Calculated properties

MACE-MPA-0 (machine-learned potential) gives tetrataenite (FeNi) a bulk modulus of 180 GPa.
MACE-MPA-0 (machine-learned potential) predicts that Mg2CdZn2S5 in I-4m2 has a bulk modulus of 60 GPa.
PET-MAD-S 1.6 (machine-learned potential) gives Pd3Au4Cu in No. 12 a bulk modulus of 137 GPa.
r2SCAN gives K2MgZrSe2S2 in No. 10 a bulk modulus of 46 GPa.
SevenNet-0 (machine-learned potential) gives Mg6Sc6Zr2Ti in No. 69 a bulk modulus of 59 GPa.
r²SCAN+rVV10 predicts that TlAlSe2 in No. 140 has a bulk modulus of 35 GPa.
rVV10 gives YGaI4 in No. 12 a bulk modulus of 15 GPa.
r2SCAN predicts that ordered In0.5Al0.5Se in No. 160 has a bulk modulus of 49 GPa.
r2SCAN predicts that Fe11Si in No. 65 (remark: doubtful) has a bulk modulus of 173 GPa.
PET-MAD-S 1.6 (machine-learned potential) predicts that YRhAu2 in I-4m2 has a bulk modulus of 129 GPa.
SevenNet-0 (machine-learned potential) gives WMo2Si6 in No. 69 a bulk modulus of 209 GPa.
PET-OMat-S (machine-learned potential) predicts that Hf3ZrCo4Ni4Zn4 in No. 215 has a bulk modulus of 150 GPa.